Q: What does HISS give for F on O's site in amorphous In-Ga-Zn oxide (In:Ga:Zn = 10:1:1) (at an O site originally bonded to Zn at 2.03 Å, In at 2.13 Å, In at 2.16 Å, In at 2.37 Å) (remark: a learned potential made the glass; not checked against measurements; one site in one model)?
A: The (+/-) CTL below the CBM is -0.38 eV.

Q: What does PBE0-D3(BJ) give for gaseous SiH3Cl?
A: The Si-H bond length is 1.48 angstrom and the Si-Cl bond length is 2.06 angstrom.

Q: What does PBEsol (partly with r²SCAN force constants) + T-matrix and Boltzmann transport give for C on Al's site in zinc-blende AlAs in F-43m (charge -1, no free-carrier scattering) (remark: the same calculation in r2SCAN missed its lab check on dopants that give free carriers; the defect's scattering is probably a little low; from a small supercell, whose images affect the defect strongly)?
A: The κ_lat(300 K) at a defect concentration of 1×10¹⁷ cm⁻³ is 70.5 W/m·K, the phonon thermal conductivity at 300 K and a defect density of 1 × 10¹⁸ cm⁻³ is 69.7 W/m·K, the phonon thermal conductivity at 300 K and a defect density of 1 × 10¹⁹ cm⁻³ is 63.5 W/m·K, the lattice thermal conductivity κL (300 K, 1e20 defects/cm³) is 38.3 W/m·K and the lattice thermal conductivity κL (300 K, 1e21 defects/cm³) is 13.1 W/m·K.

Task: estimate the PBEsol ΔSCF on r²SCAN+rVV10 geometries result for a surface Mo atom (bonded to 10 Mo, and to Si of the adsorbate; level with the adsorbate-free surface's top heavy atom; one of 2 alike) beside the adsorbed product of the step SiMe3* → SiMe2* + Me* (earlier: SiMe3(NMe2) dissociates at its bond to NMe2) on clean (110) surface of molybdenum (surface coverage 0.89 nm⁻²) (remark: its lab check passed, but had no case like this; the product may have lower forms).
Answer: binding energy Eb of the molybdenum 3d5/2 level with respect to the Fermi energy after calibration to one experimental line 227.62 eV and binding energy offset of the molybdenum 3d5/2 photoemission peak from the substrate's own peak -0.28 eV

Task: estimate the r²SCAN ΔSCF on r²SCAN+rVV10 geometries result for a C atom (in CH3Al; bonded to 3 H and Al) of reacted AlMe2Cl (split into CH3Al (on N), CH3 (on Si) and Cl (on Si)) on clean β-Si₃N₄(101̄0) slab (surface coverage 0.76 nm⁻²) (remark: not checked against measurements; other products may be lower).
Answer: C 1s XPS chemical shift vs. gas-phase Al(CH3)2Cl (its C bonded to 3 H and Al) -0.33 eV, initial-state part of the C 1s shift (relative to C bonded to 3 H and Al in gaseous AlMe2Cl) 0.68 eV and final-state (screening) part of the C 1s shift (relative to C bonded to 3 H and Al in gaseous AlMe2Cl) -1.01 eV

Q: What does r²SCAN + Landauer transport give for silicon substituted on the Al sublattice at the symmetric (101)[010] tilt grain boundary in θ-CuAl₂ (solute coverage 4.34 atoms/nm²) (remark: this method missed its lab check on pure metals' clean boundaries; a lower structure of the clean boundary exists; may not be converged)?
A: The change in specific resistance relative to the clean grain boundary is 0.125 fΩ m², the AR is 0.793 fΩ m², the average electron reflection coefficient is 43.7 % and the Landauer conductance per unit cross-sectional area is 0.5503 ×10¹⁵ S/m².

Q: What does HSE06 give for interstitial P in tetragonal BaTiO3 in P4mm (with the pure elements as reservoirs) (remark: the perfect host is probably unstable at 0 K; a lower state may be missing; not checked against measurements)?
A: The E_f(q = +3, EF = E_VBM) is -4.46 eV and the E_f(q = -1, EF = E_VBM) is 8.85 eV.

Q: What does HISS give for a S-vacancy complex in silicon-I (total spin moment of 0 μB in the 0 charge state and 1 μB in the -1 charge state) (remark: the spin is unsure; a lower electronic state was found; the carrier changes its orbital on the way; such barriers missed their lab check, and real ones can be far lower)?
A: The classical electron trapping barrier from configuration-coordinate potential energy curves, defect charge 0 before capture is 0.00 eV and the Eb (Marcus), electron capture, q = 0 is 0.00 eV.

Task: estimate the LC-ωPBE + transition-state theory with a kT/h prefactor result for near-interface trivalent silicon (two Si back bonds, one O back bond), HfO₂ on Si(001) (0.4 Å into the Si from interface 1, the upper (001) face of Si against HfO2, total charge 0, reaction: Si• + HF → Si-F + H) (remark: one path at one site in one model; the released atom ends up bonded, not free; an end point may not be fully relaxed; more than one step, with one saddle converged; not checked against measurements).
Answer: log10 of the ZPE-corrected reverse rate constant in s⁻¹ at 125 °C -3.6 and log10 of the ZPE-corrected reverse rate constant in s⁻¹ at 400 °C 3.4

Task: estimate the rev-vdW-DF2 result for O₂ on the Al/Ir-terminated (110) surface of IrAl (remark: some starts fell apart, so it may be short-lived).
Answer: adsorption-induced change in zero-point energy 0.04 eV, net Bader charge of the adsorbate -1.21 e, adsorbate-induced work function change, one adsorbate per 1.02 nm² 0.36 eV and upper end of the adsorbate's harmonic vibrational spectrum 726 cm⁻¹

Task: estimate the ωB97X-D3(BJ) result for gaseous SiPhF2⁻ (singlet, anion of: difluoro(phenyl)silicon).
Answer: ZPE 2.601 eV

Q: What does r2SCAN give for an O atom (neighbours In at 2.16 Å (which has 5 O), In at 2.27 Å (5 O), In at 2.29 Å (6 O), In at 2.38 Å (6 O); 2.02 Å from the defect) at an O vacancy (charge +2; the missing O was bonded to 3 In and 1 Ga; nearest metals In at 2.0 Å, In at 2.4 Å, In at 2.7 Å, Ga at 2.9 Å and In at 3.2 Å) in amorphous oxide with a metal composition of In:Ga:Zn = 4:2:3 (remark: not checked against measurements; a learned potential made the glass; without the cell's charged background, about 0.2 eV higher per unit of positive charge; with the core hole its sign may differ)?
A: The initial-state O 1s core-level shift (CLS) from the mean O binding energy in the defect-free film is 0.42 eV and the initial-state chemical shift of the O 1s XPS binding energy from the same atom's defect-free value is 0.62 eV.

Q: What does ωB97M-V without VV10//ωB97X-D3(BJ) give for gaseous CH3I (name: iodomethane)?
A: The molecular dipole moment is 1.68 D.

Q: What does r²SCAN ΔSCF on r²SCAN+rVV10 geometries give for an N atom (in C2H7AlN; bonded to 2 H and Al; accepting an H bond from O) of the adsorbed product of the step O-AlEt2* + NH3 → O-AlEt(NH2)* + C2H6 (earlier: AlEt3 monomer binds at O-H and loses Et as C2H6) on α-cristobalite SiO2(101) with 4.9 single silanols per nm² (coverage 0.61 per nm²) (remark: its lab check passed, but had no case like this; the product may have lower forms)?
A: The binding energy Eb of the nitrogen 1s level with respect to the vacuum level of the surface without adsorbates (calibrated to one measured line) is 403.89 eV.

Q: What does PBE0-D3(BJ) give for gaseous MgCp2(NCMe) (NCMe: acetonitrile)?
A: The d_min(Mg-C), central atom to ligand is 2.383 angstrom, the longest Mg–C coordination distance at the Mg center is 2.446 angstrom, the distance from the central Mg to the ligand N atom is 2.195 angstrom, the IAO atomic charge at the Mg center is 1.75 e and the atoms-in-molecules (AIM) charge of the central Mg atom is 1.74 e.

Q: What does rev-vdW-DF2 give for Ni/Si-terminated NiSi(010) with one Ni atom 0.1 Å below the surface replaced by W (axes chosen so that b < a < c)?
A: The z(W) − z(top atoms of clean surface) is 0.24 angstrom, the off-site displacement of W is 0.49 angstrom, the shortest W–Si distance is 2.40 angstrom, the shortest W–Ni distance is 2.70 angstrom, the net Bader charge of W is 0.12 e and the max. host atom displacement is 0.31 angstrom.

Q: What does r²SCAN on r²SCAN+rVV10 geometries give for one N2 molecule in fluorosilicate glass (SiOF) with 7% F (modelled as Si36F8O68) (at one cell's lowest site, centred 3.06 Å from the nearest atom of the undisturbed glass, closest contact N to F 3.04 Å) (remark: not checked against measurements; the glass is a bond-switching model)?
A: The energy of solution from the gas phase (negative if energetically favourable) is -0.08 eV.

Q: What does r²SCAN with semicore states give for an In atom (bonded to 4 O at 2.02 to 2.12 Å) in reduced-density amorphous InGaZnO₄ (ρ = 4.75 g cm⁻³) (quenched sample no. 3, free of defects) (remark: such values missed their lab check, which had only other elements; a learned potential made the glass; the sign means little, as η is near 1)?
A: The C_Q(¹¹⁵In) is 302 MHz.

Q: What does rev-vdW-DF2//r²SCAN+rVV10 give for the reaction MoO2Cl2 → MoO2Cl* + Cl* on a-MoO₃ with 4.1 OH/nm² (Mo native oxide model) (1.46 nm² surface unit cell) (remark: not checked against measurements; one patch of a glass that a learned potential made; the product isn't quite the equation's)?
A: The reaction energy before product desorption, relative to the separated reactants is -0.46 eV.

Task: estimate the r2SCAN result for an O atom (of a hydroxyl; neighbours Zn at 1.96 Å (which has 4 O), Zn at 2.03 Å (5 O), In at 2.25 Å (5 O); H at 1.040 Å; 1.04 Å from the defect) at an O vacancy holding two H (charge +2; as one H on metal and a hydroxyl; the missing O was bonded to 1 In and 3 Zn; nearest metals Zn at 1.8 Å, In at 2.0 Å, Zn at 2.4 Å, Zn at 2.4 Å and In at 3.6 Å) in amorphous In-Ga-Zn oxide (In:Ga:Zn = 5:1:6) (remark: such values missed their lab check; a learned potential made the glass; includes a lasting rearrangement of the glass).
Answer: nuclear quadrupole coupling constant C_Q of ¹⁷O -2.70 MHz and η (EFG) 0.82

Task: estimate the r²SCAN-D4//ωB97X-D3(BJ) result for the gas-phase dissociative electron attachment e⁻ + SnOCl → SnO⁻ + Cl (remark: not checked against measurements).
Answer: 0 K thermochemical threshold energy 1.32 eV

Q: What does r²SCAN + SOC give for YPtSi in Pnma, orthorhombic (crystal structure from r2SCAN, cell edges b, a, c in order of increasing length)?
A: The areal ballistic conductance for transport normal to the (111) plane is 0.493 ×10¹⁵ S/m².

Task: estimate the r²SCAN+rVV10 result for one NO molecule in Si₃₀C₁₀O₅₅H₃₀ supercell representing OSG (SiCOH) with 1 terminal methyl per 3 Si (static, min.-energy site, 1 cell, d(center–nearest atom) = 2.65 Å in pristine glass, min. contact d(O···H) = 2.68 Å) (remark: the glass is a bond-switching model; the search can miss sites where the gas takes an electron or reacts).
Answer: atoms-in-molecules (AIM) net molecular charge -0.02 e, molecular spin population as a fraction of that of the isolated molecule 0.97, intramolecular bond length 1.165 angstrom, maximum displacement d_max of any glass atom 0.08 angstrom and glass-network distortion energy ΔE_dist 0.01 eV

Q: What does PBEsol give for polar orthorhombic (Pca21) Hf₀.₅Zr₀.₅O₂ with Zn on 6.25% of the cation sites and compensating vacancies on 3.12% of the O sites (mechanically free, single Hf₁₅Zr₁₅Zn₂O₆₂ SQS, monodomain, long axis as 1, polarization as 3, sign of P taken from the fluorite reference) (remark: not checked against measurements)?
A: The stiffness matrix element C11 is 334 GPa, the stiffness matrix element C22 is 360 GPa, the stiffness matrix element C33 is 371 GPa, the stiffness matrix element C23 is 127 GPa, the stiffness matrix element C13 is 109 GPa and the stiffness matrix element C12 is 136 GPa.